interfacial P in the Rh(111)/two-layer graphene coincidence supercell, one solute atom per 0.81 nm², matched at 13:16 surface cells, rotated by 13.9°, graphene strained by -1.6% and -1.6%
functional: RPBE+D4
remark: not checked against measurements; an idealized interface, with no sites tried inside the graphene; its dispersion energy is unsure; its electronic state is unsure
solute segregation energy to the lowest-energy site from a substitutional site in bulk Rh (negative if bound): -1.20 eV

reaction Si3H8* → SiH3SiH2* + SiH3* on Si-terminated tetragonal MoSi2(112) precovered with 3.6 (Cp) per nm², 1.65 nm² cell
functional: harmonic transition-state theory on rev-vdW-DF2
remark: this method missed its lab check on clean surfaces' barriers; the layer rearranges into a higher form than its reference, and a lower one may exist; the barrier may be too high, as the path starts above the reactants' lowest state; the search may have missed a lower arrangement of the layer
300 °C reverse rate constant per site at unit coverages, log10(k/s⁻¹): 0.4

amorphous InGaZnO$_{4}$ with a surface OH density of 6.9 nm⁻², surface O atom (bonded to Ga, and to Hf of the adsorbate; 0.3 Å below the adsorbate-free surface's top heavy atom) beside the adsorbed product of the step O-H* + O-Hf(NEtMe)3* → (O)2Hf(NEtMe)2* + HNEtMe (earlier: Hf(NEtMe)4 binds at O-H and loses NEtMe as HNEtMe), coverage 0.86 per nm²
functional: r2SCAN+rVV10
remark: one small patch, and a learned potential made the glass; the surface is metastable, as it has a lower form; the product may have lower forms
O-Ga bond distance: 1.92 Å
O(surface)-Hf(adsorbate) bond distance: 1.88 Å

hydrogen interstitial near the heterointerface of an amorphous Y$_{2}$O$_{3}$ film on amorphous SiO$_{2}$, 3.9 Å into the amorphous SiO2 from interface 1, bonded to 1 O at charge +1, bonded to 1 Si at charge -1
functional: HSE06
remark: one site in one model
total spin moment in charge state 0: 1 μ_B
intrinsic atomic orbital (IAO) partial charge of H in charge state 0: 0.01 e
largest atomic Hirshfeld spin population, on H, charge state 0: 0.88 μ_B

amorphous In-Ga oxide (In:Ga = 1:2), H atom (neighbours In at 1.72 Å (which has 3 O), In at 2.25 Å (5 O); nearest O at 2.40 and 2.46 Å) at interstitial H (charge -1; as H on metal; nearest metals In at 1.7 Å, In at 2.3 Å, Ga at 3.0 Å, In at 3.1 Å and Ga at 3.1 Å)
functional: r2SCAN
remark: such values missed their lab check, which had only other elements; a learned potential made the glass; usually not the lowest form at this charge
²H quadrupole coupling constant C_Q: 0.061 MHz
asymmetry parameter η of the electric field gradient tensor: 0.27

GaN (gallium nitride), Cr incorporated on the Ga sublattice, charge -1, spin 2, about C3v symmetry, nucleus: Ga with 4 N at 1.91 to 1.96 Å, 3.19 Å from the atom with the most spin, mean of 3 alike
functional: PBEsol on HSE06 geometries
nuclear quadrupole coupling constant (NQCC) of gallium-69: -7.61 MHz
Voronoi spin population of the atom: 0.006 electrons

GaP (gallium phosphide), vacancy–Mg defect pair (Va$_{P}$–Mg$_{Ga}$), charge -2
functional: r2SCAN
remark: such values missed their lab check, which had only other elements; one k-point can split like atoms by about 0.3 eV
Ga 2p initial-state CLS (binding-energy scale, perfect-crystal reference) of one atom at a distance of 2.3 Å from the defect centre: -1.12 eV
Ga 2p initial-state CLS (binding-energy scale, perfect-crystal reference) of one atom at a distance of 2.5 Å from the defect centre: -0.05 eV
Ga 2p initial-state CLS (binding-energy scale, perfect-crystal reference) of one atom at a distance of 2.6 Å from the defect centre: -0.05 eV
initial-state ΔE$_{B}$(P 2p) w.r.t. perfect crystal (avg. of 2 atoms at r = 3.1 Å from defect center, lower-valued of 2 site types at this r): -1.11 eV
initial-state ΔE$_{B}$(P 2p) w.r.t. perfect crystal (one atom at r = 3.1 Å from defect center, higher-valued of 2 site types at this r): -0.96 eV
initial-state P 2p core-level binding-energy shift relative to the perfect crystal, averaged over 2 atoms 3.7 Å from the defect center: -0.39 eV

HfZrO4 (P21), interstitial P, an ordered alloy
functional: r2SCAN
remark: the guest may have taken a host atom's site; this charge state isn't settled
nearest-neighbour P–Hf distance, charge state -5: 2.40 Å

MgO (magnesium oxide), Sb incorporated on the Mg sublattice, charge -1, no free-carrier scattering, 1e20 defects/cm³
functional: PBEsol (partly with r2SCAN force constants) + T-matrix and Boltzmann transport
remark: the same calculation in r2SCAN missed its lab check on dopants that give free carriers; the defect's scattering is probably a little low
average rate of phonon scattering by defects at 2 THz from bond-stiffness changes alone: 190 ns⁻¹
average rate of phonon scattering by defects at 3 THz from bond-stiffness changes alone: 560 ns⁻¹
average rate of phonon scattering by defects at 4 THz from bond-stiffness changes alone: 520 ns⁻¹
average rate of phonon scattering by defects at 6 THz from bond-stiffness changes alone: 310 ns⁻¹
average rate of phonon scattering by defects at 8 THz from bond-stiffness changes alone: 230 ns⁻¹
average rate of phonon scattering by defects at 12 THz from bond-stiffness changes alone: 280 ns⁻¹

rutile SnO$_{2}$ (No. 136), Cu incorporated on the Sn sublattice, net spin 3 μB at charge 0 and 2 μB at charge -1
functional: HISS
remark: the spin is unsure; such barriers missed their lab check, and real ones can be far lower
electron capture barrier from Marcus theory (initial charge state 0): 0.38 eV
Marcus activation energy for hole capture by the defect in charge state -1: 0.01 eV

OH/H-terminated Ge(100)-(2×1) (one of each per dimer, all OH on one side of the row), etch step (*Ge)2(*GeH)Ge(OH) + HCl(g) → (*Ge)(*GeH)GeCl(OH) + *GeH (HCl breaking the Ge-Ge back bond), at the Ge that starts bonded to O at 1.80, Ge at 2.44, Ge at 2.45 and Ge at 2.52 Å, whose 2.45 Å bond breaks, 1.28 nm² cell
functional: r2SCAN+rVV10
remark: a proton is already shared or passed in the adsorbed state; the saddle covers only a later part of the step
ΔE$_{ZPE}$, adsorbed reactant to TS: -0.20 eV

polar orthorhombic (Pca21) Hf$_{0.5}$Zr$_{0.5}$O$_{2}$ with Ca on 3.12% of the cation sites and W on 3.12% of the cation sites, stress-free, one quasi-random Hf15Zr15CaWO64 cell, single domain, axis 1 the long one and 3 along the polarization as counted from fluorite
functional: HSE06
remark: not checked against measurements
stiffness tensor element c$_{11}$: 310 GPa
stiffness tensor element c$_{22}$: 393 GPa
stiffness tensor element c$_{33}$: 384 GPa
stiffness tensor element c$_{23}$: 124 GPa
stiffness tensor element c$_{13}$: 84 GPa
stiffness tensor element c$_{12}$: 118 GPa

V_O plus 2 N replacing 2 neighboring O, near the a-SiO$_{2}$/a-InGaZnO$_{4}$ heterointerface, 3.3 Å into the amorphous InGaZnO4 from interface 1
functional: HISS
remark: one site in one model; a metastable level in HSE06; the glass itself may hold the carrier; includes a wider rearrangement of the stack; an unsure charge correction; the same calculation in HSE06 missed its lab check
(+5/+4) charge transition level above the a-InGaZnO$_{4}$ VBM: 2.86 eV
(+4/+3) charge transition level above the a-InGaZnO$_{4}$ VBM: 2.74 eV

ScAl intermetallic (No. 221), vacancy-assisted Ga migration, on Al's site, paired with a vacancy of Al
functional: RPBE on r2SCAN geometries
remark: not checked against measurements; the whole cell distorts, so it may depend on the cell's size; an upper bound; activation energies built on it missed their lab check
migration barrier in all three dimensions: 2.42 eV
E$_{saddle}$,max (solute hops) − E$_{min}$ (solute–vacancy pair): 2.06 eV

Al$_{3}$Zr intermetallic (No. 139), freestanding [110]-oriented nanowire, 0.79 nm in diameter,, D023 structure, 16 atoms per repeat, as Al12Zr4
functional: r2SCAN
remark: this method missed its lab check on elements' work functions; magnetic here, unlike the bulk, perhaps spuriously
electron work function: 3.97 eV

reaction Rh(acac)(cod)* → Rh(CH3C(O)CHC(CH2)O)(cod)* + H* on Rh(111) precovered with 11.4 Al per nm², 1.57 nm² cell, acac: acetylacetonate, cod: 1,5-cyclooctadiene
functional: harmonic transition-state theory on r2SCAN+rVV10//rev-vdW-DF2
remark: the same calculation in rev-vdW-DF2 missed its lab check on clean surfaces' barriers; the layer has a lower arrangement that the search missed; the surface itself rearranges; the search may have missed a lower arrangement of the layer; the slab's lower magnetic state isn't used; may be too fast, as any rise to the separated fragments isn't counted
log10 of the reaction probability per gas-surface collision at 300 °C: 0.0

PdSi (palladium silicide) (No. 62), freestanding 1.68-nm-thick (100)-oriented thin film, 24 atomic layers, both faces Si-terminated and cut 0.97 Å above the next Pd layer, 300 K, current along [010]
functional: PBEsol + non-self-consistent spin-orbit coupling on rescaled r2SCAN geometries
remark: not checked against measurements
Sharvin conductance per unit width with E$_{F}$ shifted by -0.2 eV: 9.23 G₀/nm
Sharvin conductance per unit width with E$_{F}$ shifted by -0.1 eV: 8.49 G₀/nm
Sharvin conductance per unit width with E$_{F}$ shifted by +0.1 eV: 8.21 G₀/nm
Sharvin conductance per unit width with E$_{F}$ shifted by +0.2 eV: 8.40 G₀/nm

reaction Ru(cymene)(chd)* → Ru(cymene)* + chd* on Ru(10-15) precovered with 5.9 O per nm², 1.69 nm² cell, chd: 1,3-cyclohexadiene, cymene: p-cymene
functional: optB88-vdW//rev-vdW-DF2
remark: the same calculation in rev-vdW-DF2 missed its lab check on clean surfaces' barriers; the barrier may be far too high, as the path may not begin at the reactant's lowest pose; the layer rearranges into a higher form than its reference, and a lower one may exist; the search may have missed a lower arrangement of the layer
energy of the activated complex relative to the reactant in the gas phase: -2.69 eV
ΔE$_{a}$,app (covered − clean), with gas-phase reference states: 2.42 eV

gas-phase Br/N(CH$_{3}$)$_{2}$ exchange between TaBr$_{5}$ and Al(N(CH$_{3}$)$_{2}$)3 yielding Ta(N(CH$_{3}$)$_{2}$)Br$_{4}$ and Al(N(CH$_{3}$)$_{2}$)2Br
functional: ωB97M-V//ωB97X-D3(BJ)
remark: not checked against measurements
TS enthalpy at 298 K relative to separated reactants (singlet pathway, step 2 of 2): -103.4 kJ/mol

amorphous oxide of In and Zn in the atomic ratio 2:1, H atom (neighbours Zn at 1.70 Å (which has 3 O), In at 2.15 Å (5 O); nearest O at 2.58 and 2.64 Å; H at 1.70 Å) at two interstitial H from a split H2 (charge 0; as one H on metal and a hydroxyl; the metals nearest to either H are Zn at 1.7 Å, In at 2.1 Å, In at 2.6 Å, In at 2.8 Å and In at 2.9 Å)
functional: HSE06 on r2SCAN geometries
remark: such values missed their lab check, which had only other elements; a learned potential made the glass
²H quadrupole coupling constant C_Q: 0.035 MHz
asymmetry parameter η of the electric field gradient tensor: 0.53

the gas-phase dissociative ionization e⁻ + Hf(NMe2)3(NSi2H6) → Hf(NMe2)3⁺ + NSi2H6 + 2 e⁻
functional: B2GP-PLYP-D3(BJ)//ωB97X-D3(BJ)
remark: not checked against measurements
thermodynamic threshold (T = 0 K): 10.51 eV

1T-HfS2 (P-3m1), interstitial Mn, in the growth that favours it most, with chemical potentials relative to the elements of -0.48 eV for Mn
functional: r2SCAN+rVV10 with HSE06 band edges
remark: a lower state may be missing; not converged with the cell's size; not checked against measurements
E$_{form}$ at the VBM (q = +4): -2.69 eV

amorphous SiO$_{2}$ surface with 4.1 OH groups per nm², band of the bend of OH bonded to Si (the highest in wavenumber of 3 such; one mode per cell) at the reacting site before the step O-H* + SiMe3(NC4H8) → O-SiMe2(NC4H8)* + CH4, 1.5 nm² cell
functional: rev-vdW-DF2
remark: such values missed their lab check in r2SCAN+rVV10; one small patch, and a learned potential made the glass
harmonic frequency ω: 1074 cm^-1

single Cr atom inserted into an amorphous SiN:H network with 20 at.% H, mean over cells' lowest sites
functional: r2SCAN+rVV10 on r2SCAN geometries
remark: not checked against measurements; the glass is a bond-switching model; the guest binds to a flaw of the glass in some cells; inside a band
(+3/+2) triple donor level above the valence band: -0.19 eV